Computed values

InGaZnO4 in the amorphous phase, In atom (bonded to 6 O; 3.76 Å from the defect) at interstitial H (charge -1; as a hydroxyl; nearest metals Zn at 2.4 Å, Ga at 2.4 Å, Zn at 2.7 Å, In at 3.1 Å and In at 3.3 Å) / r2SCAN meta-GGA (remark: such values missed their lab check, which had only other elements; a learned potential made the glass; metals trap two of the electrons, and in HSE06 such forms are almost never as stable as charge +1; includes a lasting rearrangement of the glass) / C_Q (e²qQ/h) of ¹¹⁵In -261 MHz / asymmetry parameter of the nuclear quadrupole interaction 0.78
In2O3 in the amorphous phase, In atom (with a share of the trapped electrons; neighbours O at 2.12, 2.16, 2.21, 2.35 and 2.63 Å; nearest metal In at 3.11 Å; 2.0 Å from the defect) at an O vacancy (charge 0; the missing O was bonded to 4 In; nearest metals In at 2.0 Å, In at 2.0 Å, In at 2.4 Å, In at 2.7 Å and In at 4.0 Å) / LAK on r2SCAN geometries (remark: such values missed their lab check, which had only other elements; a learned potential made the glass; it may ionize in a larger cell) / C_Q (e²qQ/h) of ¹¹⁵In -152 MHz / asymmetry parameter of the nuclear quadrupole interaction 0.61
a-InGaZnO (In:Ga:Zn = 2:1:1), In atom (bonded to 6 O at 2.09 to 2.60 Å), melt-quench model no. 7, without defects / r2SCAN meta-GGA (remark: such values missed their lab check, which had only other elements; a learned potential made the glass) / C_Q (e²qQ/h) of ¹¹⁵In -206 MHz / asymmetry parameter of the nuclear quadrupole interaction 0.42
a-InGaZnO (In:Ga:Zn = 4:2:3), In atom (bonded to 5 O; 3.93 Å from the defect) at an O vacancy holding one H (charge -1; as H on metal; the missing O was bonded to 1 In, 1 Ga and 1 Zn; nearest metals Ga at 1.4 Å, In at 1.8 Å, Zn at 2.2 Å, In at 3.2 Å and Zn at 3.3 Å) / r2SCAN meta-GGA (remark: such values missed their lab check, which had only other elements; a learned potential made the glass; it may ionize in a larger cell; metals trap two of the electrons, and in HSE06 such forms are almost never as stable as charge +1) / C_Q (e²qQ/h) of ¹¹⁵In -246 MHz / asymmetry parameter of the nuclear quadrupole interaction 0.50
a-InGaZnO (In:Ga:Zn = 5:1:3), In atom (bonded to 5 O; 3.95 Å from the defect) at an O vacancy holding one H (charge +1; as H on metal; the missing O was bonded to 3 In and 1 Zn; nearest metals Zn at 1.6 Å, In at 2.1 Å, In at 2.6 Å, Zn at 3.0 Å and In at 3.0 Å) / LAK on r2SCAN geometries (remark: such values missed their lab check, which had only other elements; a learned potential made the glass) / C_Q (e²qQ/h) of ¹¹⁵In 216 MHz
a-InGaZnO (In:Ga:Zn = 4:1:1), In atom (bonded to 5 O at 2.05 to 2.19 Å), melt-quench model no. 2, without defects / r2SCAN with semicore states (remark: such values missed their lab check, which had only other elements; a learned potential made the glass; the sign means little, as η is near 1) / C_Q (e²qQ/h) of ¹¹⁵In -98 MHz
a-InGaZnO (In:Ga:Zn = 3:1:2), In atom (bonded to 6 O; 2.59 Å from the defect) at an O vacancy holding one H (charge +1; as H on metal; the missing O was bonded to 3 In and 1 Zn; nearest metals Zn at 1.8 Å, In at 2.1 Å, In at 2.5 Å, In at 2.6 Å and Zn at 3.6 Å) / HSE06 on r2SCAN geometries (remark: such values missed their lab check, which had only other elements; a learned potential made the glass) / C_Q (e²qQ/h) of ¹¹⁵In -219 MHz
amorphous In-Ga-Zn oxide (In:Ga:Zn = 1:3:6), In atom (bonded to 4 O; to 5 O without the defect; 2.82 Å from the defect) at an O vacancy (charge 0; the missing O was bonded to 1 In, 1 Ga and 2 Zn; nearest metals Ga at 1.7 Å, Zn at 1.7 Å, Zn at 1.9 Å, In at 2.8 Å and Ga at 3.5 Å) / LAK on r2SCAN geometries (remark: such values missed their lab check, which had only other elements; a learned potential made the glass) / C_Q (e²qQ/h) of ¹¹⁵In 284 MHz